DFT results

ordered Sc2Mg0.5Zn0.5O4 (space group F-43m) was studied in PBEsol, where its directional harmonic mean hole mass ⟨1/m_h*⟩⁻¹ equals 1.062 mₑ, its VRH shear modulus G equals 75.37 GPa, its E_VRH equals 195.0 GPa, its highest Gamma-point phonon wavenumber of the calculated cell equals 619.1 1/cm, its mixing energy relative to Sc2ZnO4 and Sc2MgO4 in the Fd-3m structure equals -1.124 meV/atom and its isotropic Poisson ratio (VRH) equals 0.294. A 2D form of ordered SnS0.5Se1.5 (space group P2_1/m) (3 layers) was studied in rev-vdW-DF2, where its directional harmonic mean hole mass ⟨1/m_h*⟩⁻¹ equals 0.391 mₑ. Within PBEsol, ordered MgSi0.5Ge0.5O3 (space group Cm) is found to have a directional harmonic mean hole mass ⟨1/m_h*⟩⁻¹ of 2.727 mₑ, a VRH shear modulus G of 75.48 GPa, an E_VRH of 189.5 GPa, a highest Gamma-point phonon wavenumber of the calculated cell of 989.5 1/cm, a mixing energy relative to MgSiO3 and MgGeO3 in the C2/m structure of 10.61 meV/atom and an isotropic Poisson ratio (VRH) of 0.255. GeSb2SeTe3 (space group R3m) was studied in LDA (remark: doubtful: the gap is so narrow that the bands may be inverted), where its directional harmonic mean hole mass ⟨1/m_h*⟩⁻¹ equals 0.100 mₑ. Ge2SnN4 (space group Cc) was studied in PBEsol+D3 (remark: doubtful), where its directional harmonic mean hole mass ⟨1/m_h*⟩⁻¹ equals 1.466 mₑ. ordered AgAl0.5Ga0.5Te2 (space group I-4) was studied in SCAN, where its directional harmonic mean hole mass ⟨1/m_h*⟩⁻¹ equals 0.214 mₑ. Within PBEsol+D3(BJ), ordered Sn0.5Ge0.5Bi2Te4 (space group Cm) (remark: doubtful: the gap is so narrow that the bands may be inverted) is found to have a directional harmonic mean hole mass ⟨1/m_h*⟩⁻¹ of 0.144 mₑ. Within PBEsol, ordered AlAs0.25P0.25Sb0.5 (space group P-42m) is found to have a directional harmonic mean hole mass ⟨1/m_h*⟩⁻¹ of 0.212 mₑ and a mixing energy relative to Al2AsSb and Al2PSb in the P-4m2 structure of 0.983 meV/atom. ordered Cd0.5Hg0.5ZrS3 (space group R32) was studied in LDA, where its directional harmonic mean hole mass ⟨1/m_h*⟩⁻¹ equals 0.837 mₑ and its highest Gamma-point phonon wavenumber of the calculated cell equals 402.2 1/cm. A 2D form of β-ZrNI (2 layers) was studied in optB88-vdW, where its directional harmonic mean hole mass ⟨1/m_h*⟩⁻¹ equals 0.520 mₑ. Within LAK, ordered Hf0.5Ti0.25Zr0.25S2 (space group P2/m) is found to have a directional harmonic mean hole mass ⟨1/m_h*⟩⁻¹ of 0.595 mₑ. Within PBE, ordered Ba0.5Sr0.5TiO3 (space group Fm-3m) (remark: doubtful) is found to have a directional harmonic mean hole mass ⟨1/m_h*⟩⁻¹ of 1.190 mₑ. Within r2SCAN, AlScO3 (space group R-3) (remark: doubtful) is found to have a directional harmonic mean hole mass ⟨1/m_h*⟩⁻¹ of 2.026 mₑ. BiSnSbTe4 (space group P2_1/m) was studied in rev-vdW-DF2 (remark: doubtful: the gap is so narrow that the bands may be inverted), where its directional harmonic mean hole mass ⟨1/m_h*⟩⁻¹ equals 0.069 mₑ. Ag3LiCl4 (space group C2/m) was studied in PBE (remark: doubtful), where its directional harmonic mean hole mass ⟨1/m_h*⟩⁻¹ equals 0.993 mₑ. Within LDA, ordered In0.25Ga0.25Al0.5Sb0.5As0.5 (space group Pm) (remark: doubtful: the gap is so narrow that the bands may be inverted) is found to have a directional harmonic mean hole mass ⟨1/m_h*⟩⁻¹ of 0.223 mₑ. SnHfGe4Si2O16 (space group C2/m) was studied in PBEsol, where its directional harmonic mean hole mass ⟨1/m_h*⟩⁻¹ equals 1.498 mₑ and its mixing energy relative to SnGe2SiO8 and HfGe2SiO8 in the P2/m structure equals 5.335 meV/atom. Within PBE+D3(BJ), a 2D form of epsilon-InSe (space group P-6m2) (3 layers) is found to have a directional harmonic mean hole mass ⟨1/m_h*⟩⁻¹ of 1.514 mₑ. Within PBEsol, FeLa2ScO6 (space group R-3) (remark: not the ground state) is found to have a directional harmonic mean hole mass ⟨1/m_h*⟩⁻¹ of 1.114 mₑ and a highest Gamma-point phonon wavenumber of the calculated cell of 678.4 1/cm. Within rev-vdW-DF2, a sheet of Ge2PBr (space group Pmn21) (2 layers) is found to have a directional harmonic mean hole mass ⟨1/m_h*⟩⁻¹ of 0.440 mₑ. glaserite-type K1.5Na0.5SeO4 (space group P-3m1) was studied in PBEsol (remark: doubtful), where its directional harmonic mean hole mass ⟨1/m_h*⟩⁻¹ equals 5.682 mₑ. A 2D form of ZrNCl (space group R-3m) (2 layers) was studied in r2SCAN+rVV10, where its directional harmonic mean hole mass ⟨1/m_h*⟩⁻¹ equals 1.425 mₑ. Within PBE+D3(BJ), a 2D form of ordered Sn0.5Ge0.5S2 (space group I4_1/a) (3 layers) (remark: doubtful) is found to have a directional harmonic mean hole mass ⟨1/m_h*⟩⁻¹ of 0.844 mₑ. A 2D form of SnSSe (space group Cm) (2 layers) was studied in PBE+D3(BJ) (remark: doubtful), where its directional harmonic mean hole mass ⟨1/m_h*⟩⁻¹ equals 0.439 mₑ.